DFT results

Formula  Case  Method  Remark  Result
gaseous HfH(iPr)3⁻  doublet, anion of: hydridotriisopropylhafnium  ωB97X-D3(BJ)  the ion is at best metastable  maximum C-Hf-H angle 136 deg
gaseous C16H48O2Si8 (SMILES C[Si](C)(C)O[Si]1(C)[Si](C)(C)[Si](C)(C)[Si](C)(O[Si](C)(C)C)[Si](C)(C)[Si]1(C)C)  from the crystal with space group P21/c, 2 formula units per primitive cell  rev-vdW-DF2  -  permanent dipole moment 0.20 D; mean Si–O bond distance 1.665 Å; mean Si–C bond distance 1.891 Å; mean Si-Si bond length 2.357 Å
alpha-quartz silica  Cd_{Si} center, net magnetization 1 μB (q = +1), 0 μB (q = 0)  DFT (r2SCAN)  it has rearranged away from the named sites; the same atoms are lower as another defect; such values missed their lab check  1D effective phonon energy ħΩ, charge +1, +1/0 CCD 19 meV; relaxation energy in charge state 0, from the equilibrium geometry of charge state +1 0.99 eV; Huang–Rhys S of the final charge state 0 after a vertical transition at the geometry of charge state +1 32; 1D effective phonon energy ħΩ, charge 0, +1/0 CCD 22 meV; free-to-bound emission linewidth at 0 K (electron capture in charge state +1) 0.57 eV
the gas-phase reaction Rh(hfac)(chd) + NH3 → Rh(NH2)(chd) + Hhfac  chd: 1,3-cyclohexadiene, hfac: hexafluoroacetylacetonato  ωB97M-V//PBE0-D3(BJ)  not checked against measurements  reaction enthalpy ΔH_r at T = 298 K 168.2 kJ mol⁻¹; ΔG_rxn at 298 K and 1 bar 153 kJ mol⁻¹; ΔG_rxn at 500 K and 1 bar 141 kJ mol⁻¹; ΔG_rxn at 700 K and 1 bar 129 kJ mol⁻¹